Computed values

W substituting for Ni at the Σ5 (310)[001] symmetric tilt grain boundary in CsCl-type NiAl, most stable site, one solute atom per 0.78 nm² by r2SCAN meta-GGA -> solute-to-nearest-Al distance for the W solute 2.62 Å, solute-to-nearest-Ni distance for the W solute 2.73 Å, atomic magnetic moment of the W solute, Hirshfeld partitioning 0.00 Bohr magnetons, Voronoi volume of the W solute 14.5 Å3
W substituting for Sc at the Σ5 (310)[001] symmetric tilt grain boundary in L12 Al3Sc, most stable site, one solute atom per 1.06 nm² by r2SCAN meta-GGA -> solute-to-nearest-Al distance for the W solute 2.72 Å, solute-to-nearest-Sc distance for the W solute 3.50 Å, atoms-in-molecules (AIM) charge of the W solute atom -2.93 e, Voronoi volume of the W solute 16.2 Å3
W substituting for Al at the (112)[1-10] symmetric tilt grain boundary in θ-CuAl2, most stable site, one solute atom per 0.83 nm² by r2SCAN meta-GGA -> solute-to-nearest-Al distance for the W solute 2.67 Å, solute-to-nearest-Cu distance for the W solute 2.76 Å, Voronoi volume of the W solute 15.4 Å3